DFT results

We ran mTASK on Cs3H2F (I4/mmm, no. 139) and found that its average electron effective mass is 0.62 m_0.